Task: estimate the r2SCAN+rVV10 result for rubidium magnesium hafnium sulfide (Rb2MgHfS4) in #13.
Answer: net magnetic moment 0.00 μB per atom

Task: estimate the r2SCAN+rVV10 result for molybdenum sulfide (Mo9S26) in #8.
Answer: net magnetic moment 0.00 μB per atom